Relaxed structures from a DFT study of Si on C's site near the interface of nitrided SiO2 on the polar faces of 4H-SiC

They can include metastable forms and reference structures, such as a clean host or a free molecule. Learned potentials proposed many of the starting structures, and made any amorphous part.

A periodic cell (C165H6N26O124Si245, charge +4), relaxed in HSE06:
566
Lattice="10.6704 11.089 0 -11.524 11.089 0 -0.4669 -0.38 26.8402" pbc="T T T"
Si 5.061 7.885 0.249
C 7.573 11.79 0.547
Si -5.591 15.843 0.464
C 3.257 7.283 0.556
C -3.526 11.784 0.559
C -4.751 6.508 0.742
C 0.203 7.949 0.689
N 5.411 9.532 0.741
C 1.613 13.141 0.719
C -9.468 13.163 0.698
C 2.866 18.372 0.688
C -0.23 19.028 0.658
C -0.95 2.948 0.808
C -1.386 14.024 0.821
C 1.257 5.066 0.891
C 6.297 6.651 0.892
N -2.71 8.784 0.908
N 8.399 8.805 0.86
N -5.678 9.563 0.881
N 2.458 10.243 0.942
N -8.63 10.251 0.95
N -0.545 10.967 0.921
N 4.588 12.444 0.94
N -6.491 12.473 0.928
N -7.26 15.392 0.861
C 0.798 16.141 0.867
N -0.959 22.066 0.908
N -1.83 5.819 1.024
N -4.398 14.695 0.979
N 6.678 14.688 0.992
N 3.776 15.362 0.988
N -2.277 16.913 1.006
Si 7.116 10.015 1.209
Si -3.411 18.203 1.246
Si -6.061 7.847 1.282
Si 2 8.553 1.296
Si -1.05 9.287 1.315
Si -3.984 10.003 1.268
Si 4.131 10.749 1.319
Si -1.791 12.217 1.323
Si 9.32 12.233 1.308
Si -7.728 13.685 1.328
Si 1.582 19.638 1.32
Si -1.435 20.396 1.289
Si 0.786 3.334 1.426
Si -2.31 4.135 1.445
Si 3.014 5.515 1.384
Si -3.044 7.071 1.406
Si -6.939 10.751 1.363
Si -9.917 11.422 1.354
Si 1.146 11.418 1.361
Si -4.823 12.981 1.362
Si 6.266 12.991 1.359
Si 3.339 13.675 1.364
Si 0.351 14.415 1.429
Si -2.734 15.212 1.445
Si 5.425 15.865 1.443
Si 2.531 16.602 1.429
Si -0.147 6.247 1.477
Si -0.558 17.336 1.456
Si 6.109 6.545 2.675
C -6.1 7.774 3.197
C 2.022 8.471 3.21
C -0.964 9.231 3.221
C -3.959 10.032 3.193
C 7.105 10.025 3.157
C -6.943 10.742 3.247
C 4.178 10.703 3.224
C -9.935 11.475 3.244
C -1.827 12.215 3.226
C 9.261 12.224 3.211
C 6.29 12.94 3.249
C -4.792 12.961 3.244
C -7.788 13.716 3.23
C -3.601 18.113 3.247
C 1.564 19.586 3.22
C -1.409 20.319 3.201
C 0.752 3.335 3.293
C -2.26 4.088 3.308
C 2.913 5.579 3.28
C -0.106 6.287 3.327
C -3.113 7.055 3.28
C 1.165 11.459 3.253
C 3.303 13.675 3.259
C 0.335 14.415 3.297
C -2.673 15.165 3.314
C 5.435 15.917 3.307
C 2.46 16.649 3.296
C -0.551 17.366 3.31
C -5.632 16.003 3.465
Si 0.311 1.603 3.893
Si 2.446 3.803 3.92
Si -0.549 4.56 3.934
Si -3.537 5.331 3.931
Si 1.584 6.776 3.931
Si -1.41 7.532 3.918
Si -4.396 8.297 3.867
Si -7.379 9.008 3.863
Si 0.697 9.754 3.891
Si -2.257 10.484 3.864
Si 8.866 10.503 3.852
Si -5.239 11.229 3.888
Si 5.857 11.25 3.901
Si -8.22 11.965 3.885
Si 2.85 11.985 3.903
Si -0.12 12.693 3.898
Si -3.095 13.42 3.914
Si 7.987 13.448 3.901
Si -6.077 14.174 3.881
Si 5.011 14.187 3.909
Si 2.038 14.919 3.923
Si -0.946 15.635 3.94
Si 4.163 17.156 3.912
Si 1.179 17.878 3.913
Si -1.784 18.626 3.917
Si 0.314 20.831 3.876
Si 6.867 8.404 4.007
Si 3.507 9.198 3.988
Si -3.879 16.324 4.074
Si 4.47 5.827 4.178
C 8.835 10.479 5.747
C 0.305 1.608 5.775
C 2.455 3.842 5.796
C -0.544 4.568 5.804
C -3.536 5.326 5.804
C 1.592 6.787 5.809
C -1.407 7.536 5.796
C -4.4 8.285 5.769
C 6.705 8.281 5.819
C -7.384 9.009 5.765
C 3.708 9.011 5.79
C 0.734 9.731 5.774
C -2.255 10.479 5.759
C -5.241 11.233 5.78
C 5.857 11.225 5.787
C -8.225 11.975 5.774
C 2.874 11.959 5.784
C -0.115 12.692 5.781
C -3.099 13.441 5.796
C 7.991 13.44 5.785
C -6.079 14.197 5.775
C 5.013 14.183 5.79
C 2.031 14.922 5.798
C -0.961 15.654 5.809
C 4.157 17.155 5.792
C 1.164 17.882 5.794
C -1.837 18.624 5.782
C 0.303 20.829 5.765
C 4.561 6.068 5.931
C -3.929 16.411 5.89
Si 0.732 3.333 6.419
Si -2.264 4.088 6.415
Si -0.142 6.3 6.425
Si -3.121 7.051 6.427
Si -6.1 7.787 6.421
Si -0.985 9.254 6.424
Si -3.966 9.997 6.414
Si -6.95 10.732 6.414
Si 4.156 10.762 6.448
Si -9.934 11.464 6.4
Si 1.16 11.459 6.413
Si -1.822 12.191 6.41
Si 9.27 12.208 6.402
Si -4.806 12.945 6.427
Si 6.289 12.964 6.43
Si -7.787 13.69 6.419
Si 3.312 13.698 6.421
Si 0.327 14.418 6.422
Si 5.43 15.919 6.429
Si 2.459 16.654 6.421
Si -0.537 17.387 6.422
Si 1.589 19.605 6.426
Si -1.395 20.355 6.419
Si 2.829 5.551 6.495
Si 4.992 7.8 6.475
Si 1.979 8.501 6.46
Si 7.144 10.032 6.451
Si -2.649 15.149 6.462
Si -5.645 15.887 6.491
Si -3.508 18.131 6.481
C -1.403 1.103 8.27
C 0.74 3.338 8.288
C -2.267 4.09 8.278
C -5.246 4.823 8.308
C 2.871 5.559 8.334
C -0.131 6.309 8.29
C -3.114 7.047 8.309
C -6.103 7.781 8.304
C 4.996 7.788 8.329
C -9.088 8.514 8.314
C 2.01 8.511 8.331
C -0.973 9.26 8.305
C -3.967 9.997 8.297
C 7.133 9.999 8.316
C -6.954 10.73 8.302
C 4.145 10.729 8.318
C -9.933 11.456 8.27
C 1.164 11.453 8.279
C -1.826 12.191 8.277
C -4.812 12.955 8.306
C 6.285 12.953 8.307
C -7.783 13.697 8.286
C 3.312 13.693 8.288
C 0.317 14.424 8.291
C -2.682 15.172 8.307
C -5.667 15.907 8.343
C 2.455 16.653 8.289
C -0.557 17.401 8.285
C -3.533 18.14 8.338
C -1.401 20.351 8.3
Si -1.003 2.84 8.871
Si -3.963 3.599 8.944
Si 1.151 5.092 8.916
Si -1.832 5.806 8.941
Si -4.824 6.55 8.948
Si -2.685 8.773 8.945
Si -5.674 9.496 8.948
Si -11.632 10.987 8.94
Si -0.539 10.982 8.945
Si -3.532 11.716 8.941
Si -6.521 12.453 8.945
Si -9.484 13.167 8.891
Si 1.616 13.169 8.896
Si -1.416 13.918 8.887
Si 0.746 16.186 8.896
Si -7.804 7.282 8.959
Si 3.285 7.28 8.987
Si 0.286 8.02 8.967
Si 5.427 9.506 8.975
Si -8.661 10.237 8.957
Si 2.431 10.241 8.971
Si 7.568 11.73 8.95
Si 4.577 12.466 8.952
Si -4.379 14.672 8.965
Si -7.378 15.408 8.977
Si 3.722 15.421 8.954
Si -2.24 16.89 8.96
Si -5.244 17.637 8.974
Si -0.126 19.113 8.958
Si -3.098 19.87 8.963
C -1.01 2.836 10.712
C -9.475 13.157 10.743
C 1.624 13.157 10.746
C -1.432 13.922 10.723
C 0.741 16.199 10.747
C -3.956 3.6 10.828
C 1.162 5.109 10.761
C -1.824 5.802 10.832
C -4.821 6.547 10.834
C -2.68 8.782 10.828
C -5.681 9.485 10.839
C -11.629 10.994 10.835
C -0.531 10.993 10.839
C -3.531 11.724 10.828
C 7.565 11.726 10.833
C -6.528 12.457 10.829
C 4.57 12.458 10.833
C -4.379 14.686 10.841
C -2.247 16.891 10.843
C -5.246 17.637 10.849
C -3.105 19.873 10.84
C -7.815 7.272 10.856
C 3.282 7.272 10.872
C 0.281 8.018 10.861
C 5.418 9.488 10.855
C -8.671 10.231 10.858
C 2.427 10.232 10.865
C -7.374 15.418 10.865
C 3.722 15.42 10.852
C -0.146 19.108 10.856
Si 0.733 3.332 11.151
Si 0.311 14.426 11.151
Si -1.383 1.147 11.444
Si -2.229 4.066 11.445
Si -3.107 7.051 11.437
Si -1.811 12.232 11.446
Si -4.821 12.96 11.448
Si 6.276 12.968 11.448
Si -3.528 18.14 11.45
Si -5.231 4.825 11.482
Si 2.843 5.539 11.504
Si -0.125 6.277 11.502
Si -6.11 7.753 11.495
Si 4.988 7.755 11.511
Si -9.109 8.497 11.488
Si 1.983 8.5 11.495
Si -0.98 9.284 11.482
Si -3.976 10.001 11.456
Si 7.124 10.006 11.468
Si -6.954 10.725 11.462
Si 4.142 10.732 11.472
Si -9.931 11.484 11.507
Si 1.165 11.488 11.512
Si -7.818 13.688 11.469
Si 3.28 13.695 11.468
Si -2.65 15.152 11.455
Si -5.655 15.91 11.494
Si 2.42 16.632 11.493
Si -0.541 17.368 11.5
Si -1.399 20.374 11.486
C 0.734 3.329 12.87
C 0.31 14.422 12.87
C -1.368 1.174 13.335
C -3.098 7.063 13.293
C -3.986 10.011 13.334
C 7.11 10.013 13.343
C -6.959 10.711 13.344
C 4.138 10.717 13.35
C -1.795 12.262 13.336
C -4.839 12.974 13.307
C 6.258 12.978 13.309
C -3.524 18.151 13.303
C -2.193 4.053 13.356
C -5.192 4.834 13.387
C 2.822 5.504 13.426
C -0.13 6.255 13.442
C -6.129 7.723 13.408
C 4.969 7.724 13.419
C -9.129 8.485 13.365
C 1.966 8.49 13.367
C -0.986 9.317 13.381
C -7.836 13.703 13.366
C 3.262 13.705 13.367
C -2.618 15.141 13.362
C -5.618 15.922 13.395
C 2.397 16.593 13.421
C -0.554 17.343 13.441
C -1.411 20.405 13.386
C -9.932 11.506 13.484
C 1.166 11.51 13.486
Si 0.36 1.841 13.895
Si -2.69 2.361 13.929
Si 2.21 3.736 13.886
Si -0.373 4.384 13.901
Si -3.435 5.337 13.919
Si -7.414 8.982 13.927
Si 3.682 8.988 13.928
Si -2.296 10.557 13.948
Si -5.267 11.25 13.942
Si 5.828 11.257 13.95
Si -0.067 12.933 13.894
Si -3.117 13.447 13.93
Si 1.786 14.828 13.885
Si -0.797 15.474 13.903
Si -3.859 16.423 13.929
Si -1.423 7.59 13.958
Si -4.399 8.266 13.966
Si 6.701 8.268 13.976
Si 8.803 10.559 13.951
Si -8.19 11.977 13.996
Si 2.907 11.983 14.004
Si -6.102 14.216 13.99
Si 4.995 14.221 13.993
Si -1.845 18.675 13.962
Si -6.547 5.963 14.053
Si 4.549 5.962 14.058
Si 1.565 6.74 14.078
Si -10.376 9.742 14.069
Si 0.715 9.749 14.067
Si 1.14 17.822 14.084
C 0.737 3.3 15.182
C 0.312 14.39 15.182
H -4.388 8.264 15.444
O -3.154 5.47 15.528
H 6.712 8.265 15.454
O -7.613 8.936 15.545
O 3.48 8.952 15.544
O -3.572 16.552 15.536
O -2.709 2.194 15.563
O -2.55 10.743 15.579
O 8.546 10.746 15.579
O -7.886 12.056 15.613
O 3.21 12.064 15.622
O -3.137 13.28 15.564
O 4.54 5.669 15.69
N -1.605 7.797 15.665
N -5.222 11.499 15.678
N 5.87 11.51 15.686
N -6.151 14.19 15.744
N 4.942 14.199 15.749
O 4.113 16.762 15.686
N -2.022 18.872 15.669
N 1.631 6.81 15.846
N 0.73 9.437 15.806
N 0.313 20.511 15.808
N 1.202 17.881 15.857
Si -3.606 11.847 16.194
Si 7.491 11.851 16.194
H 0.722 3.272 16.27
Si -8.965 8.432 16.287
Si 2.126 8.451 16.282
Si -6.47 12.548 16.274
Si 4.624 12.562 16.29
H 0.297 14.36 16.269
Si -2.123 6.338 16.423
Si -2.538 17.416 16.433
O -0.749 5.459 16.659
Si -0.627 8.795 16.693
Si -6.518 15.579 16.728
Si 4.579 15.59 16.733
O -1.169 16.536 16.683
Si -1.04 19.866 16.694
Si 0.597 6.267 17.141
Si 0.179 17.343 17.172
O -4.984 5.192 17.701
O -2.885 6.778 17.747
O 0.023 7.69 17.703
O -5.415 16.27 17.703
O -0.399 18.769 17.716
O -8.513 8.414 17.814
O 2.593 8.451 17.804
O -1.307 9.716 17.833
O -3.625 11.967 17.772
O 7.476 11.958 17.772
O -7.609 15.006 17.821
O 3.496 15.022 17.839
O -3.307 17.858 17.753
O -1.733 20.791 17.819
O -6.634 12.583 17.883
O 4.463 12.606 17.902
Si -4.242 6.371 18.511
Si -4.655 17.432 18.52
O 1.134 5.672 18.571
O 0.709 16.735 18.603
O -5.155 7.697 18.676
O 5.963 7.669 18.727
Si -7.538 13.653 18.719
Si 3.566 13.678 18.753
O 0.253 0.673 18.851
O -0.151 11.767 18.867
O -9.018 13.068 18.953
O 2.081 13.096 18.984
Si -1.089 10.49 19.229
Si 10.006 10.472 19.216
Si -8.648 8.846 19.348
Si 2.468 8.878 19.337
O -5.082 10.348 19.323
O 6.01 10.337 19.324
Si -3.914 11.473 19.272
Si 7.187 11.457 19.268
O -9.063 10.408 19.355
O 2.08 10.443 19.372
Si -9.816 11.826 19.561
Si 1.299 11.843 19.586
Si -5.584 8.848 19.731
Si 5.526 8.84 19.752
O -2.533 10.846 19.782
O 8.554 10.797 19.77
O -3.698 5.845 19.933
Si 0.628 6.437 19.945
O -4.099 16.871 19.924
O 1.399 7.878 20.045
O -7.172 8.788 19.987
O 3.936 8.768 19.997
Si 0.24 17.453 20.018
O -1.003 6.253 20.066
O -1.399 17.279 20.134
O 0.99 18.911 20.084
O -4.133 12.808 20.159
O 6.989 12.793 20.151
O -6.872 13.837 20.171
O 4.204 13.863 20.219
O -0.39 9.827 20.577
O -0.814 20.909 20.566
Si -2.318 5.527 20.706
Si -2.74 16.584 20.743
O -2.198 3.899 20.788
O -2.639 14.964 20.909
O -4.902 8.458 21.138
O 6.215 8.489 21.176
O 1.018 11.941 21.198
O -10.09 11.951 21.169
Si -3.178 2.718 21.313
O 1.127 5.736 21.323
Si -3.642 13.773 21.368
O 0.738 16.736 21.394
Si -6.424 13.614 21.69
Si 4.695 13.686 21.738
Si -10.884 10.682 21.82
Si 0.21 10.678 21.837
O -5.035 14.422 21.946
O 6.116 14.446 21.903
O -2.517 6.075 22.211
O -3.474 10.385 22.174
O 7.577 10.525 22.152
O -6.092 12.096 22.156
O 4.983 12.143 22.19
O -3.008 17.206 22.213
O -2.407 1.902 22.494
Si -4.483 9.178 22.498
Si 6.655 9.267 22.497
O -2.908 12.902 22.525
O -7.662 14.058 22.629
O 3.546 14.202 22.741
O -0.562 0.067 22.771
O -9.841 9.917 22.803
O 1.25 9.888 22.823
O -0.985 11.15 22.794
Si 1.221 5.76 22.904
Si -2.549 11.397 23.004
Si 8.566 11.483 22.985
Si 0.821 16.848 22.991
O 1.584 4.243 23.301
O -5.751 9.78 23.297
O 5.372 9.792 23.334
O 2.41 6.812 23.387
O -3.752 8.113 23.421
O 7.488 8.266 23.428
Si -3.817 17.774 23.447
Si -3.38 6.56 23.462
Si -6.233 11.287 23.549
O 1.849 17.995 23.469
Si 4.87 11.311 23.562
O 1.377 15.449 23.554
O -5.312 17.103 23.551
O -4.72 5.676 23.665
O -0.589 17.178 23.729
Si 2.956 3.58 23.779
O -0.055 6.214 23.774
O 3.32 11.234 23.938
O -7.787 11.281 23.915
Si 2.741 14.74 24.015
Si -9.064 10.341 24.158
Si 2.038 10.313 24.167
O 3.826 4.856 24.295
O -2.891 11.082 24.58
O 8.211 11.161 24.558
Si 5.179 5.573 24.652
O -6.545 7.287 24.684
Si -5.824 5.84 24.817
O -2.481 6.472 24.789
Si 2.828 7.396 24.797
Si -8.137 7.504 24.786
O -5.379 11.944 24.79
O 5.71 11.969 24.808
O 3.748 15.749 24.782
O -3.003 17.509 24.812
O -8.559 9.036 24.942
O 2.594 8.96 24.905
O 2.214 13.596 25.045
O -8.962 13.668 24.984
Si -0.982 6.068 25.095
O -10.011 11.214 25.136
Si -1.463 17.104 25.077
O -0.086 2.131 25.22
O 1.111 11.168 25.174
O -0.476 13.215 25.235
O 4.52 7.107 25.32
O -2.839 2.412 25.383
O -3.248 13.433 25.377
O -1.047 4.483 25.484
Si -3.916 11.93 25.506
Si 7.183 11.991 25.496
O -1.554 15.536 25.501
Si 1.403 1.648 25.653
Si 1.01 12.714 25.672
O -5.69 15.704 25.74
Si -1.36 2.932 25.825
Si -1.784 13.971 25.83
O 2.221 6.614 26.079
O -0.377 7.188 26.143
O 2.082 17.791 26.139
O -0.809 18.218 26.113
O -4.999 5.854 26.207
H 0.809 4.686 26.641
H 0.371 15.769 26.617
